DFT results

Crystal; System; Functional; Remark; Result
Si₃N₄/GaN stack with interfaces on the polar GaN faces; "N dangling bond (backed by two Si and one Ga) (charge +1; 1.4 Å into the amorphous Si3N4 from the interface at the Ga face (0001) of GaN; nearest its centre are N at 0.0 Å, N at 1.5 Å and Si at 1.9 Å) in a stack"; PBEsol on HSE06 geometries; "atoms' shifts narrowly missed their lab check; one small model of the interface"; "initial-state contribution to the defect-induced N 1s binding-energy shift ΔEB of an individual atom 2.8 Å from the defect center (algebraically lower of 2 distinct shifts at that distance) 0.43 eV; defect-induced N 1s XPS binding energy shift in the initial-state approximation for the one atom of the higher-valued of 2 types located 2.8 Å from the center of the defect 0.68 eV; mean defect-induced initial-state ΔEB(N 1s) over 2 atoms 2.9 Å from the defect's centre (3rd highest of 3 groups there) 0.29 eV; defect-induced N 1s XPS binding energy shift in the initial-state approximation for an atom located 2.9 Å from the center of the defect, ranked 2nd of the 3 types there in descending order of value 0.34 eV; defect-induced ΔEB(N 1s) (initial state, one atom 2.9 Å from the defect center, highest of 3 distinct values there) 0.44 eV; defect-induced initial-state Si 2p CLS of a single atom at 3.1 Å from the centre of the defect 1.16 eV"
Si₃N₄ capped with SiO₂; "interstitial O (charge +1; spin moment 1 μB; 0.6 Å into the amorphous Si3N4 from the interface; nearest its centre are O at 0.0 Å, Si at 1.6 Å and Si at 1.6 Å) in a stack"; PBEsol on HSE06 geometries; "atoms' shifts narrowly missed their lab check; one small model of the interface"; "defect-induced initial-state N 1s CLS of a single atom at 3.0 Å from the centre of the defect 0.70 eV; defect-induced initial-state O 1s CLS of a single atom at 3.3 Å from the centre of the defect 0.24 eV; defect-induced initial-state Si 2p CLS of a single atom at 3.3 Å from the centre of the defect 0.61 eV; defect-induced initial-state N 1s CLS of a single atom at 3.4 Å from the centre of the defect 2.89 eV; defect-induced initial-state N 1s CLS of a single atom at 3.6 Å from the centre of the defect 0.87 eV; defect-induced initial-state Si 2p CLS of a single atom at 3.6 Å from the centre of the defect 0.56 eV"